Relaxed structures from a DFT study of Na on Al's site in Ga7AlAs8 (F-43m)

They can include metastable forms and reference structures, such as a clean host or a free molecule. Learned potentials proposed many of the starting structures, and made any amorphous part.

A periodic cell (Al3As32Ga28Na, charge -2), relaxed in r2SCAN with forces of up to 0.14 eV/Å left:
64
Lattice="0 11.3396 0 -11.3396 0 0 0 0 11.3396" pbc="T T T"
Al -0.006 5.669 0.007
Al -5.667 11.33 0.007
As -7.092 1.394 1.382
As -1.419 1.417 1.418
As -9.942 4.243 1.381
As -4.248 4.252 1.428
As -7.085 7.088 1.427
As -1.4 7.088 1.398
As -9.92 9.917 1.419
As -4.245 9.936 1.397
Ga -8.497 -0.001 2.838
Ga -2.841 0.002 2.839
Ga -11.336 2.838 2.838
Ga -5.716 2.817 2.811
Ga -8.518 5.617 2.81
Ga -2.834 5.724 2.833
Ga -11.334 8.494 2.84
Ga -5.611 8.502 2.83
As -7.146 4.189 4.154
As -1.43 4.251 4.248
As -4.208 7.128 4.206
As -7.084 9.905 4.248
As -1.398 9.938 4.244
As -9.951 1.384 4.252
As -4.255 1.431 4.255
As -9.904 7.08 4.253
Ga -8.502 2.833 5.594
Ga -2.832 8.503 5.607
Ga -2.81 2.814 5.716
Na -5.698 5.641 5.707
Ga -0.001 5.669 5.667
Ga -8.52 8.524 5.716
Ga -5.668 11.334 5.668
Al -0.006 11.329 5.666
As -7.074 1.447 7.072
As -1.38 1.392 7.092
As -4.151 4.183 7.149
As -9.889 4.262 7.072
As -1.43 7.088 7.084
As -4.248 9.904 7.084
As -9.944 9.954 7.09
As -7.154 7.185 7.153
Ga -8.486 0.019 8.485
Ga -2.839 -0.001 8.496
Ga -11.316 2.85 8.486
Ga -5.597 2.832 8.503
Ga -2.811 5.618 8.518
Ga -8.506 5.738 8.504
Ga -11.337 8.498 8.497
Ga -5.718 8.526 8.519
As -9.916 1.419 9.914
As -1.381 4.244 9.943
As -7.074 4.262 9.888
As -4.254 7.081 9.901
As -1.419 9.918 9.917
As -7.092 9.956 9.944
As -4.254 1.384 9.951
As -9.953 7.082 9.952
Ga -11.336 0 11.335
Ga -8.487 2.849 11.315
Ga -2.838 2.838 11.335
Ga -5.668 5.669 11.338
Ga -8.499 8.498 11.335
Ga -2.84 8.494 11.332

A periodic cell (Al3As32Ga28Na, atomic moments summing to 1.1 μB), relaxed in r2SCAN with forces of up to 0.16 eV/Å left:
64
Lattice="0 11.3396 0 -11.3396 0 0 0 0 11.3396" pbc="T T T"
Al -0.028 5.691 0.009
Ga -2.814 8.527 0.014
Al -5.648 11.305 0.009
As -7.089 1.392 1.369
As -1.407 1.421 1.414
As -9.945 4.249 1.37
As -4.222 4.286 1.404
As -7.054 7.118 1.403
As -1.414 7.1 1.426
As -9.916 9.931 1.414
As -4.239 9.923 1.43
Ga -8.493 0.007 2.828
Ga -2.82 0.001 2.832
Ga -11.332 2.845 2.828
Ga -5.611 2.8 2.753
Ga -8.541 5.731 2.752
Ga 0 8.521 2.831
Ga -2.861 5.753 2.875
Ga -5.588 8.475 2.878
As -7.357 3.987 3.938
As -9.974 1.363 4.246
As -1.398 4.281 4.236
As -7.06 9.939 4.236
As -4.229 1.434 4.253
As -4.329 7.009 4.335
As -9.906 7.112 4.251
As -1.436 9.904 4.252
Ga -2.878 8.461 5.614
Ga -5.656 0.012 5.664
Ga -8.558 2.782 5.661
Ga -2.776 2.843 5.658
Na -5.962 5.318 5.738
Ga -11.324 5.684 5.663
Ga -8.488 8.55 5.661
Al -0.034 11.299 5.66
As -7.06 1.442 7.079
As -1.38 1.412 7.097
As -9.896 4.278 7.08
As -1.397 7.114 7.074
As -4.227 9.939 7.074
As -9.92 9.953 7.095
As -4.08 4.147 7.226
As -7.163 7.224 7.192
Ga -8.482 0.027 8.489
Ga -2.819 0.013 8.5
Ga -5.615 2.823 8.536
Ga -11.309 2.856 8.49
Ga -8.506 5.727 8.526
Ga -2.778 5.705 8.523
Ga -11.322 8.52 8.5
Ga -5.641 8.548 8.511
As -9.908 1.43 9.915
As -1.385 4.248 9.931
As -7.065 4.273 9.905
As -4.226 7.114 9.924
As -7.088 9.948 9.924
As -1.403 9.934 9.921
As -4.234 1.385 9.962
As -9.948 7.102 9.957
Ga -11.324 0.013 11.331
Ga -2.82 2.845 11.335
Ga -8.481 2.857 11.311
Ga -5.654 5.685 11.324
Ga -8.493 8.52 11.332

A periodic cell (Al3As32Ga28Na, charge -1, atomic moments summing to 0.6 μB), relaxed in r2SCAN with forces of up to 0.17 eV/Å left:
64
Lattice="0 11.3396 0 -11.3396 0 0 0 0 11.3396" pbc="T T T"
Ga -2.816 8.518 0.004
As -7.076 1.391 1.366
As -1.402 1.426 1.416
As -9.937 4.254 1.37
As -4.212 4.288 1.403
As -7.046 7.125 1.401
As -1.397 7.098 1.412
As -9.909 9.934 1.415
As -4.234 9.935 1.416
Ga -8.483 0.007 2.833
Ga -2.816 0.004 2.836
Ga -5.597 2.792 2.754
Ga -11.328 2.852 2.835
Ga -8.542 5.748 2.756
Ga -11.333 8.52 2.834
Ga -2.839 5.754 2.871
Ga -5.582 8.496 2.871
As -7.411 3.932 3.884
As -9.971 1.363 4.247
As -1.405 4.268 4.246
As -7.066 9.93 4.245
As -4.211 1.439 4.267
As -4.293 7.042 4.302
As -9.9 7.126 4.266
As -1.423 9.912 4.257
Na -5.961 5.322 5.567
Ga -2.864 8.471 5.626
Ga -5.651 0.01 5.659
Ga -8.56 2.776 5.68
Ga -2.777 2.847 5.726
Ga -11.326 5.684 5.659
Ga -8.479 8.547 5.725
Al -0.022 11.302 5.676
As -7.044 1.447 7.087
As -1.366 1.404 7.095
As -4.151 4.225 7.123
As -9.89 4.29 7.086
As -1.399 7.108 7.085
As -7.089 7.155 7.096
As -4.228 9.936 7.083
As -9.919 9.96 7.096
Ga -8.478 0.033 8.493
Ga -2.813 0.016 8.504
Ga -11.302 2.855 8.492
Ga -5.564 2.859 8.506
Ga -2.802 5.662 8.499
Ga -8.469 5.769 8.497
Ga -11.317 8.522 8.505
Ga -5.677 8.522 8.487
As -9.896 1.438 9.921
As -7.05 4.282 9.887
As -1.382 4.256 9.922
As -9.933 7.099 9.947
As -4.224 7.111 9.903
As -7.077 9.944 9.912
As -1.401 9.934 9.924
As -4.234 1.394 9.953
Ga -11.319 0.017 11.334
Ga -2.812 2.846 11.33
Ga -8.459 2.871 11.307
Ga -5.645 5.689 11.318
Al -0.012 5.689 11.333
Ga -8.49 8.524 11.327
Al -5.645 11.31 11.331

A periodic cell (Al3As32Ga28Na, atomic moments summing to 1.1 μB), relaxed in r2SCAN with forces of up to 0.19 eV/Å left:
64
Lattice="0 11.3396 0 -11.3396 0 0 0 0 11.3396" pbc="T T T"
Ga -8.477 2.836 0.016
Ga -2.816 2.83 0.023
Ga -5.643 5.663 0.024
Ga -8.477 8.492 0.024
Ga -2.806 8.503 0.036
Ga -11.315 11.333 0.022
Al -0.006 5.674 0.056
Al -5.635 11.304 0.055
As -7.074 1.39 1.416
As -1.395 1.413 1.441
As -9.918 4.239 1.421
As -4.211 4.264 1.444
As -7.04 7.098 1.442
As -9.897 9.913 1.44
As -1.406 7.082 1.45
As -4.227 9.905 1.452
Ga -5.626 2.812 2.814
Ga -8.49 5.686 2.817
Ga -11.315 2.829 2.863
Ga -2.857 5.74 2.901
Ga -11.328 8.5 2.851
Ga -5.566 8.452 2.901
Ga -8.478 11.332 2.86
Ga -2.808 11.322 2.854
As -7.214 4.09 4.098
As -9.942 1.364 4.275
As -4.226 1.41 4.27
As -1.395 4.268 4.256
As -4.299 7.009 4.346
As -9.899 7.085 4.27
As -7.041 9.915 4.255
As -1.401 9.906 4.269
Ga -2.851 8.456 5.606
Ga -8.514 2.796 5.66
Ga -2.765 2.811 5.663
Ga -11.314 5.664 5.692
Ga -8.506 8.555 5.661
Ga -5.646 11.334 5.693
Al -0.008 11.304 5.681
Na -5.875 5.477 5.947
As -7.062 1.423 7.103
As -1.37 1.389 7.119
As -9.888 4.247 7.102
As -1.393 7.103 7.085
As -9.923 9.944 7.121
As -4.207 9.915 7.085
As -4.017 4.057 7.299
As -7.26 7.302 7.305
Ga -8.473 0.006 8.523
Ga -11.308 2.836 8.52
Ga -2.76 5.699 8.545
Ga -11.315 8.493 8.526
Ga -5.613 8.553 8.548
Ga -2.814 11.33 8.526
Ga -5.628 2.786 8.566
Ga -8.52 5.678 8.569
As -9.898 1.414 9.943
As -7.057 4.249 9.937
As -4.225 7.086 9.947
As -1.394 9.912 9.944
As -4.229 1.363 9.991
As -1.371 4.238 9.967
As -9.943 7.079 9.992
As -7.073 9.94 9.968

A periodic cell (Al3As32Ga28Na, charge -1, atomic moments summing to 0.6 μB), relaxed in r2SCAN:
64
Lattice="0 11.3396 0 -11.3396 0 0 0 0 11.3396" pbc="T T T"
Ga -11.332 0.001 -0.001
Ga -2.832 2.838 0.005
Ga -5.66 5.671 0.01
Al -0.005 5.669 0.05
Ga -8.493 8.498 0.008
Ga -2.827 8.504 0.009
Al -5.665 11.326 0.049
As -7.089 1.41 1.409
As -1.412 1.416 1.421
As -9.92 4.242 1.407
As -4.245 4.252 1.429
As -7.078 7.086 1.431
As -1.415 7.088 1.427
As -9.918 9.918 1.421
As -4.242 9.918 1.426
Ga -8.502 0.002 2.836
Ga -11.326 2.831 2.836
Ga -5.717 2.846 2.828
Ga -8.484 5.615 2.83
Ga -11.337 8.502 2.839
Ga -2.825 11.333 2.838
Ga -2.86 5.727 2.859
Ga -5.606 8.475 2.859
As -4.255 1.422 4.236
As -7.094 4.235 4.22
As -1.407 4.264 4.239
As -9.906 7.077 4.24
As -7.068 9.926 4.242
As -9.94 1.39 4.259
As -4.265 7.067 4.278
As -1.401 9.929 4.259
Ga -8.489 2.845 5.592
Ga -2.794 2.81 5.641
Ga -8.518 8.536 5.648
Ga -2.847 8.486 5.603
Ga -5.658 0.004 5.675
Ga -11.326 5.672 5.673
Al -0.002 11.33 5.667
Na -5.712 5.619 5.969
As -7.078 1.435 7.074
As -1.389 1.398 7.101
As -9.896 4.255 7.077
As -1.408 7.098 7.078
As -9.932 9.945 7.1
As -4.237 9.919 7.082
As -4.039 4.067 7.275
As -7.26 7.284 7.273
Ga -8.483 0.016 8.494
Ga -2.836 -0.001 8.507
Ga -5.641 2.794 8.541
Ga -11.318 2.85 8.493
Ga -8.539 5.694 8.544
Ga -2.767 5.667 8.542
Ga -11.33 8.499 8.507
Ga -5.672 8.559 8.547
As -9.915 1.419 9.917
As -7.076 4.256 9.919
As -4.243 7.088 9.922
As -1.412 9.92 9.926
As -4.249 1.372 9.976
As -1.368 4.244 9.965
As -9.96 7.085 9.978
As -7.089 9.963 9.966
Ga -8.494 2.835 11.331

A periodic cell (Al3As32Ga28Na, charge -2), relaxed in r2SCAN with forces of up to 0.12 eV/Å left:
64
Lattice="0 11.3396 0 -11.3396 0 0 0 0 11.3396" pbc="T T T"
Ga -2.819 2.844 -0.001
Ga -5.651 5.681 0
Al -0.015 5.674 0.027
Ga -8.488 8.512 -0.001
Ga -2.823 8.501 0.01
Al -5.656 11.332 0.025
As -7.079 1.398 1.39
As -1.406 1.418 1.422
As -9.934 4.252 1.381
As -4.236 4.255 1.425
As -7.074 7.096 1.421
As -1.408 7.087 1.432
As -9.913 9.925 1.425
As -4.24 9.928 1.42
Ga -8.492 0.007 2.842
Ga -11.324 2.843 2.835
Ga -5.695 2.819 2.807
Ga -8.507 5.627 2.802
Ga -11.325 8.502 2.848
Ga -2.824 11.338 2.844
Ga -2.853 5.726 2.871
Ga -5.601 8.486 2.859
As -7.156 4.17 4.123
As -9.952 1.383 4.258
As -4.233 1.435 4.253
As -1.406 4.259 4.253
As -9.884 7.091 4.255
As -4.256 7.08 4.276
As -7.071 9.922 4.251
As -1.405 9.923 4.261
Ga -8.495 2.834 5.593
Ga -2.848 8.485 5.624
Ga -5.652 0.008 5.669
Ga -2.789 2.824 5.713
Ga -11.32 5.679 5.67
Ga -8.505 8.542 5.714
Al -0.012 11.328 5.674
Na -5.817 5.569 5.809
As -1.372 1.402 7.098
As -7.056 1.455 7.074
As -9.875 4.274 7.078
As -1.403 7.098 7.09
As -4.237 9.927 7.095
As -9.935 9.967 7.091
As -4.112 4.186 7.158
As -7.173 7.237 7.201
Ga -8.469 0.027 8.485
Ga -2.822 0.011 8.51
Ga -5.574 2.845 8.505
Ga -11.299 2.857 8.489
Ga -2.788 5.634 8.521
Ga -8.503 5.754 8.525
Ga -11.32 8.514 8.505
Ga -5.693 8.548 8.534
As -9.897 1.428 9.915
As -7.059 4.275 9.898
As -1.37 4.253 9.944
As -4.232 7.096 9.911
As -1.406 9.925 9.931
As -4.241 1.39 9.963
As -9.958 7.092 9.975
As -7.075 9.969 9.954
Ga -11.32 0.01 11.337
Ga -8.47 2.855 11.318

A periodic cell (Al3As32Ga28Na, charge -2), relaxed in r2SCAN:
64
Lattice="0 11.3396 0 -11.3396 0 0 0 0 11.3396" pbc="T T T"
As -7.109 1.398 1.371
As -1.432 1.436 1.413
As -9.962 4.262 1.379
As -4.272 4.266 1.421
As -7.097 7.099 1.419
As -1.405 7.107 1.382
As -9.934 9.934 1.404
As -4.255 9.96 1.383
Ga -8.517 0.01 2.831
Ga -2.855 0.026 2.834
Ga -5.745 2.833 2.804
Ga -0.018 2.859 2.839
Ga -8.532 5.635 2.806
Ga -2.848 5.75 2.813
Ga -5.627 8.535 2.808
Ga -0.005 8.513 2.827
As -7.189 4.184 4.148
As -9.97 1.396 4.245
As -1.457 4.27 4.244
As -9.922 7.093 4.247
As -4.199 7.184 4.164
As -7.101 9.92 4.241
As -1.409 9.955 4.233
As -4.272 1.453 4.25
Ga -8.527 2.834 5.599
Na -5.648 5.624 5.632
Ga -2.844 8.527 5.6
Ga -5.682 0.01 5.657
Ga -2.831 2.834 5.721
Ga -0.019 5.681 5.657
Ga -8.519 8.52 5.711
Al -0.013 11.335 5.659
As -1.392 1.398 7.081
As -7.089 1.452 7.071
As -9.91 4.274 7.067
As -1.45 7.097 7.074
As -7.14 7.16 7.114
As -4.266 9.922 7.075
As -9.951 9.955 7.083
As -4.166 4.179 7.173
Ga -8.506 0.025 8.482
Ga -2.854 0.01 8.487
Ga -5.619 2.835 8.508
Ga -11.334 2.856 8.48
Ga -2.828 5.629 8.515
Ga -8.508 5.748 8.484
Ga -5.737 8.521 8.491
Ga -0.017 8.506 8.487
As -9.928 1.434 9.911
As -4.267 1.392 9.947
As -7.094 4.269 9.885
As -1.393 4.256 9.938
As -9.96 7.094 9.932
As -4.269 7.097 9.895
As -1.432 9.932 9.909
As -7.104 9.954 9.927
Ga -0.013 0.018 11.327
Ga -8.508 2.863 11.318
Ga -2.855 2.853 11.329
Ga -5.683 5.682 11.325
Al -0.013 5.685 11.332
Ga -8.515 8.506 11.324
Ga -2.853 8.512 11.319
Al -5.685 11.338 11.331

A periodic cell (Al3As32Ga28Na, atomic moments summing to 1.1 μB), relaxed in r2SCAN:
64
Lattice="0 11.3396 0 -11.3396 0 0 0 0 11.3396" pbc="T T T"
Al -0.024 5.683 0.023
Ga -2.821 8.516 0.001
Al -5.652 11.312 0.022
As -7.091 1.403 1.381
As -1.408 1.419 1.407
As -9.933 4.244 1.381
As -4.23 4.273 1.401
As -7.064 7.107 1.401
As -1.421 7.096 1.42
As -9.916 9.927 1.407
As -4.242 9.915 1.421
Ga -8.496 0.006 2.824
Ga -11.331 2.841 2.823
Ga -5.639 2.821 2.776
Ga -8.515 5.697 2.777
Ga -0.001 8.515 2.821
Ga -2.821 11.335 2.82
Ga -2.864 5.74 2.862
Ga -5.595 8.471 2.863
As -7.241 4.094 4.056
As -9.96 1.376 4.237
As -4.237 1.422 4.236
As -1.401 4.274 4.228
As -9.913 7.099 4.236
As -7.062 9.934 4.226
As -1.421 9.915 4.24
As -4.309 7.025 4.307
Ga -8.534 2.802 5.631
Ga -2.775 2.82 5.635
Ga -2.864 8.472 5.593
Ga -8.515 8.56 5.635
Ga -5.66 0.01 5.659
Ga -11.325 5.677 5.659
Al -0.022 11.313 5.65
Na -5.866 5.468 5.873
As -7.071 1.435 7.07
As -1.381 1.402 7.09
As -9.901 4.264 7.07
As -1.402 7.108 7.061
As -4.228 9.934 7.06
As -9.933 9.954 7.09
As -4.051 4.088 7.246
As -7.247 7.284 7.245
Ga -8.486 0.022 8.485
Ga -2.824 0.006 8.495
Ga -11.314 2.85 8.484
Ga -5.635 2.8 8.535
Ga -8.535 5.7 8.535
Ga -2.776 5.7 8.515
Ga -11.33 8.511 8.495
Ga -5.635 8.56 8.514
As -9.911 1.426 9.909
As -1.382 4.244 9.931
As -7.071 4.264 9.901
As -4.237 7.1 9.912
As -1.409 9.927 9.916
As -7.091 9.954 9.931
As -4.239 1.375 9.96
As -9.961 7.095 9.96
Ga -11.327 0.008 11.326
Ga -8.486 2.849 11.314
Ga -2.825 2.841 11.33
Ga -5.66 5.677 11.325
Ga -8.495 8.511 11.329

A periodic cell (Al7As64Ga56Na, atomic moments summing to 1.1 μB), relaxed in r2SCAN:
128
Lattice="-11.3396 0 11.3396 0 11.3396 11.3396 -11.3396 11.3396 0" pbc="T T T"
Ga -8.497 8.491 0.01
As -1.417 1.405 1.42
As -4.25 4.245 1.416
As -7.082 7.078 1.427
As -9.922 9.906 1.424
Ga -5.669 2.831 2.836
Ga -8.502 11.32 2.839
Ga -11.341 14.167 2.832
As -9.948 12.721 4.242
As -4.252 1.408 4.254
As -7.081 4.249 4.258
As -1.415 4.247 4.252
As -9.917 7.075 4.257
As -4.249 7.082 4.252
As -12.743 9.926 4.251
As -7.082 9.91 4.256
Al -5.669 5.673 5.667
Ga -14.161 8.494 5.667
Ga -8.508 8.5 5.674
Al -11.349 11.33 5.681
Ga -8.532 14.114 5.696
Ga -14.175 14.168 5.67
As -7.086 1.41 7.086
As -9.928 4.244 7.087
As -4.256 4.251 7.079
As -12.765 7.071 7.094
As -7.087 7.081 7.087
As -1.416 7.076 7.083
As -15.583 9.916 7.086
As -9.922 9.922 7.085
As -4.253 9.915 7.085
As -12.755 12.757 7.089
As -7.063 12.756 7.104
As -9.915 15.59 7.09
Ga -8.51 5.665 8.501
Ga -16.987 8.524 8.546
Ga -11.343 8.498 8.493
Ga -5.67 8.499 8.504
Ga -14.167 11.334 8.502
Ga -8.497 11.337 8.5
Ga -2.831 11.326 8.509
Ga -17.005 14.17 8.502
Ga -11.335 14.168 8.507
Ga -14.175 16.998 8.502
Ga -8.515 16.992 8.544
Ga -11.34 19.832 8.504
As -9.926 1.404 9.924
As -12.754 4.245 9.928
As -7.087 4.247 9.92
As -15.578 7.068 9.921
As -9.924 7.088 9.914
As -4.255 7.074 9.921
As -18.432 9.938 9.948
As -12.752 9.918 9.921
As -7.084 9.919 9.919
As -1.416 9.907 9.925
As -4.243 12.735 9.933
As -15.582 12.754 9.915
As -9.913 12.755 9.923
As -12.753 15.587 9.92
As -7.063 15.576 9.916
As -9.941 18.428 9.948
Ga -8.509 2.829 11.334
Ga -17.009 5.67 11.337
Al -11.363 5.682 11.313
Ga -14.176 8.499 11.335
Ga -8.505 8.504 11.33
Al -16.992 11.337 11.331
Ga -11.336 11.34 11.337
Al -5.678 11.348 11.329
Ga -14.167 14.169 11.336
Ga -8.494 14.178 11.338
Ga -2.83 14.163 11.338
Ga -17.013 17.002 11.345
Al -11.346 16.995 11.346
Ga -14.179 19.831 11.341
Ga -11.338 22.663 11.346
As -9.972 4.244 12.706
As -4.249 9.945 12.724
As -18.44 12.72 12.727
As -12.759 7.089 12.755
As -7.083 7.095 12.754
As -15.588 9.923 12.752
As -9.918 9.922 12.754
As -12.752 12.755 12.759
As -7.086 12.756 12.757
As -15.58 15.59 12.757
As -9.924 15.589 12.753
As -12.748 18.426 12.75
Ga -8.56 5.673 14.111
Ga -16.977 14.111 14.131
Ga -14.172 5.668 14.169
Ga -16.999 8.504 14.171
Ga -11.342 8.508 14.168
Ga -5.64 8.52 14.155
Ga -14.173 11.337 14.177
Ga -8.502 11.342 14.175
Ga -11.341 14.179 14.182
Ga -14.163 17.005 14.185
Ga -8.504 16.997 14.177
Ga -11.34 19.828 14.186
Ga -14.175 22.664 14.178
As -18.657 15.351 15.346
As -15.502 18.521 15.5
As -9.922 7.091 15.589
As -12.755 9.92 15.59
As -7.085 9.916 15.583
As -15.571 12.755 15.609
As -9.924 12.756 15.59
As -12.767 15.579 15.607
Na -17.258 17.039 16.878
Ga -14.171 8.503 17.006
Ga -8.536 8.543 17.016
Ga -17.009 11.34 17.003
Al -11.356 11.355 17
Ga -8.506 14.172 17.007
Ga -22.672 17.005 17.004
Ga -11.35 17.007 17.008
Ga -17.009 22.666 17.01
Ga -14.187 14.189 17.086
As -9.963 9.953 18.43
As -12.753 12.741 18.434
As -15.609 15.607 18.411
As -18.588 18.604 18.602
Ga -16.924 14.183 19.833
Ga -11.346 14.164 19.849
Ga -14.191 16.938 19.824
Ga -19.845 22.67 19.844

A periodic cell (Al7As64Ga56Na, charge -1, atomic moments summing to 0.5 μB), relaxed in r2SCAN:
128
Lattice="-11.3396 0 11.3396 0 11.3396 11.3396 -11.3396 11.3396 0" pbc="T T T"
As -1.418 1.414 1.421
As -4.251 4.256 1.414
As -7.082 7.088 1.417
As -9.923 9.926 1.422
Ga -5.662 2.837 2.837
Ga -8.501 5.673 2.836
Ga -11.34 8.508 2.839
Ga -8.501 11.332 2.836
As -9.961 12.718 4.245
As -4.25 1.412 4.255
As -7.079 4.258 4.255
As -1.415 4.254 4.254
As -9.921 7.086 4.255
As -4.248 7.089 4.251
As -12.756 9.918 4.255
As -7.08 9.922 4.255
Ga -8.498 2.838 5.674
Ga -2.836 2.833 5.669
Al -5.667 5.678 5.668
Ga -8.505 8.505 5.67
Al -11.366 11.321 5.676
Ga -8.559 14.114 5.712
As -7.082 1.414 7.087
As -9.921 4.255 7.085
As -4.253 4.258 7.081
As -12.769 7.082 7.086
As -7.084 7.088 7.087
As -1.411 7.089 7.09
As -15.595 9.9 7.083
As -9.922 9.925 7.083
As -4.247 9.925 7.089
As -12.76 12.757 7.089
As -7.058 12.766 7.106
As -9.909 15.615 7.107
Ga -11.338 2.838 8.51
Ga -8.505 5.671 8.503
Ga -11.344 8.498 8.49
Ga -5.665 8.505 8.507
Ga -19.842 11.336 8.508
Ga -14.183 11.327 8.491
Ga -8.494 11.342 8.499
Ga -17.003 14.173 8.501
Ga -11.335 14.181 8.5
Ga -14.171 17.009 8.504
As -9.92 1.417 9.924
As -12.75 4.251 9.928
As -7.081 4.253 9.919
As -15.588 7.086 9.908
As -9.92 7.092 9.917
As -4.246 7.087 9.925
As -18.427 9.931 9.935
As -12.754 9.922 9.916
As -7.079 9.926 9.924
As -1.415 9.923 9.928
As -4.243 12.737 9.945
As -15.584 12.756 9.916
As -9.914 12.761 9.918
As -12.749 15.596 9.922
As -7.079 15.596 9.909
As -9.944 18.438 9.954
Ga -11.337 0.005 11.343
Ga -14.168 2.835 11.338
Ga -8.505 2.84 11.333
Al -11.364 5.684 11.312
Ga -19.843 8.512 11.345
Ga -14.181 8.501 11.33
Ga -8.496 8.505 11.336
Al -17.001 11.33 11.319
Ga -11.335 11.342 11.335
Al -5.668 11.347 11.345
Ga -14.169 14.179 11.334
Ga -8.49 14.187 11.334
Ga -17.008 17.006 11.344
Al -11.34 17.016 11.346
Ga -14.17 19.85 11.35
As -9.97 4.254 12.706
As -4.253 9.941 12.737
As -18.431 12.725 12.722
As -12.736 18.433 12.743
As -12.756 7.095 12.756
As -7.066 7.105 12.759
As -15.588 9.929 12.752
As -9.914 9.925 12.756
As -12.75 12.762 12.757
As -7.086 12.76 12.763
As -15.564 15.611 12.759
As -9.919 15.596 12.755
Ga -8.572 5.714 14.101
Ga -16.953 14.117 14.116
Ga -11.345 2.837 14.169
Ga -14.171 5.672 14.169
Ga -17.002 8.508 14.168
Ga -11.333 8.507 14.178
Ga -14.169 11.342 14.177
Ga -8.486 11.33 14.19
Ga -11.336 14.187 14.184
Ga -14.16 17.076 14.191
Ga -16.936 19.843 14.195
Ga -14.173 22.669 14.176
As -18.75 15.272 15.255
As -9.911 7.106 15.611
As -12.748 9.927 15.596
As -7.076 9.9 15.6
As -15.564 12.765 15.614
As -9.912 12.76 15.591
As -12.766 15.594 15.595
As -15.575 18.426 15.571
Na -17.256 16.798 16.827
Ga -14.168 8.507 17.01
Ga -17.005 11.348 17.006
Al -11.335 11.353 17.01
Ga -22.67 17.009 17.007
Ga -11.351 17.012 17.01
Ga -14.197 19.814 16.969
Ga -17.006 22.664 17.013
Ga -14.159 14.196 17.086
Ga -19.831 19.858 17.081
As -9.946 9.951 18.43
As -12.733 12.74 18.437
As -15.564 15.579 18.446
As -18.468 18.466 18.476
Ga -14.183 16.962 19.832
Ga -17.046 19.834 19.839
Ga -14.165 11.344 19.852
Ga -16.925 14.197 19.853
Ga -19.836 17.083 19.87
Ga -22.671 19.854 19.851
Ga -17.005 17.015 22.664

A periodic cell (Al7As64Ga56Na, charge -2), relaxed in r2SCAN:
128
Lattice="-11.3396 0 11.3396 0 11.3396 11.3396 -11.3396 11.3396 0" pbc="T T T"
Ga -0.002 0.003 0.001
As -1.421 1.416 1.419
As -4.252 4.257 1.409
As -7.085 7.089 1.413
As -9.928 9.923 1.421
Ga -5.663 2.836 2.832
Ga -8.503 5.672 2.832
Ga -8.511 11.342 2.831
As -4.248 7.089 4.25
As -9.952 12.728 4.249
As -4.252 1.412 4.253
As -7.082 4.255 4.254
As -1.409 4.256 4.252
As -9.925 7.086 4.252
As -12.74 9.939 4.258
As -7.082 9.928 4.251
Ga -8.503 2.835 5.671
Ga -2.832 2.836 5.664
Al -5.668 5.677 5.667
Ga -8.504 8.508 5.665
Al -11.348 11.34 5.668
As -7.086 1.413 7.088
As -9.926 4.253 7.084
As -4.254 4.256 7.081
As -12.774 7.083 7.083
As -7.086 7.089 7.087
As -1.411 7.088 7.086
As -15.595 9.901 7.084
As -9.922 9.926 7.082
As -4.251 9.929 7.082
As -12.758 12.76 7.089
As -7.082 12.779 7.081
As -9.897 15.597 7.083
Ga -11.345 2.834 8.51
Ga -5.669 2.834 8.505
Ga -8.504 5.666 8.506
Ga -2.832 5.672 8.504
Ga -11.343 8.494 8.488
Ga -5.663 8.508 8.505
Ga -14.184 11.33 8.491
Ga -8.487 11.349 8.488
Ga -11.326 14.189 8.491
As -9.924 1.419 9.923
As -12.732 4.255 9.947
As -7.084 4.252 9.926
As -15.593 7.086 9.898
As -9.918 7.09 9.92
As -4.251 7.085 9.926
As -12.753 9.92 9.916
As -7.083 9.924 9.922
As -1.422 9.923 9.926
As -4.251 12.732 9.948
As -15.586 12.758 9.92
As -9.913 12.761 9.915
As -12.752 15.593 9.922
As -7.082 15.598 9.897
As -18.428 9.952 9.954
As -9.955 18.434 9.956
Ga -8.511 2.833 11.344
Al -11.339 5.672 11.336
Ga -19.85 8.514 11.341
Ga -14.184 8.495 11.326
Ga -8.486 8.492 11.347
Al -17.012 11.349 11.338
Ga -11.332 11.341 11.335
Al -5.668 11.341 11.344
Ga -14.181 14.187 11.345
Ga -8.488 14.19 11.327
Al -11.348 17.017 11.347
Ga -14.175 19.85 11.348
Ga -17.007 17.008 11.357
As -9.95 4.255 12.729
As -15.589 9.928 12.749
As -4.26 9.941 12.738
As -18.432 12.732 12.733
As -12.743 18.427 12.743
As -12.754 7.094 12.754
As -7.081 7.081 12.777
As -9.915 9.92 12.755
As -12.752 12.759 12.755
As -7.088 12.76 12.758
As -15.592 15.591 12.775
As -9.921 15.594 12.751
Ga -11.335 2.832 14.166
Ga -14.168 5.67 14.169
Ga -17.006 8.511 14.168
Ga -11.324 8.494 14.185
Ga -14.181 11.348 14.182
Ga -8.488 11.329 14.186
Ga -17.064 14.164 14.161
Ga -11.341 14.188 14.181
Ga -19.848 16.95 14.165
Ga -14.177 17.063 14.178
Ga -16.948 19.836 14.182
Ga -11.348 19.848 14.175
Ga -14.172 22.669 14.171
As -18.504 15.504 15.504
As -15.541 18.466 15.545
As -9.897 7.084 15.595
As -12.749 9.926 15.589
As -7.082 9.9 15.597
As -15.588 12.777 15.589
As -9.918 12.758 15.587
As -12.772 15.592 15.591
Ga -19.852 14.164 16.945
Ga -14.168 8.51 17.008
Al -11.34 11.349 17.01
Ga -17.006 11.363 17.005
Ga -22.657 17.013 17.009
Ga -11.356 17.009 17.008
Ga -14.18 19.837 16.952
Ga -17.01 22.663 17.011
Ga -14.162 14.168 17.063
Na -17.067 16.992 17.052
Ga -19.856 19.86 17.067
As -9.954 9.954 18.426
As -12.735 12.735 18.43
As -15.509 15.515 18.496
As -18.521 18.527 18.525
Ga -14.171 11.344 19.85
Ga -16.944 14.17 19.847
Ga -14.166 16.952 19.846
Ga -11.338 8.515 19.85
Ga -19.86 17.075 19.861
Ga -17.065 19.861 19.859
Ga -19.851 22.675 19.85
Ga -14.168 14.172 22.673
Ga -17.008 17.014 22.657
